Calculated properties

r²SCAN run on Li5PaO5 in C2/m finished: E_form = -2.63 eV per atom
r2SCAN+rVV10 run on Ag3ZrCl7 in Cm, no. 8 finished: E_form = -1.31 eV per atom
r²SCAN run on Ca6GaSn2 in P-62m, no. 189 finished: E_form = -0.60 eV per atom
r2SCAN+rVV10 run on Sc6Sb5Te in C2/m, no. 12 finished: E_form = -1.19 eV per atom
r2SCAN+rVV10 run on ordered K0.6Na0.4I in Immm, no. 71 finished: E_form = -1.59 eV per atom
r2SCAN+rVV10 run on Sr3Bi2Se6 in R-3m, no. 166 finished: E_form = -1.47 eV per atom
r²SCAN run on Pt3ZnSi5 in C2/c, no. 15 finished: E_form = -0.51 eV per atom
r2SCAN+U run on La2CuRhO6 in P-1, no. 2 finished: E_form = -2.38 eV per atom
r²SCAN run on La2RhIr3P4 in P-4m2, no. 115 finished: E_form = -1.17 eV per atom
r2SCAN+rVV10 run on C11H12O5 in P-1, no. 2 finished: E_form = -0.36 eV per atom
r²SCAN run on Pt2InBi2 in P21/m, no. 11 finished: E_form = -0.35 eV per atom
r²SCAN run on Ba2Cu4Zn5 in C2/m finished: E_form = -0.09 eV per atom
r²SCAN run on Na2Pd3In in R-3m, no. 166 finished: E_form = -0.37 eV per atom
r²SCAN run on Ta2CrFe in P4/mmm, no. 123 finished: E_form = 0.01 eV per atom
r²SCAN run on La6CoIn in C2/m, no. 12 finished: E_form = -0.14 eV per atom
r²SCAN run on ScTiSbO6 in P-31c, no. 163 finished: E_form = -2.75 eV per atom